Calculations on bixbyite gallium(III) oxide (element: O) with r2SCAN yield an average screening-induced shift of the oxygen 1s level of 1.72 eV.

Calculations on ordered Cs0.5Li0.5CaReO5 (P4/nmm, tetragonal) (element: O) with r2SCAN yield an average screening-induced shift of the oxygen 1s level of 1.54 eV.

With r2SCAN, we obtain for silica (SiO2) (R-3m, rhombohedral) (element: O) an average screening-induced shift of the oxygen 1s level of 3.59 eV.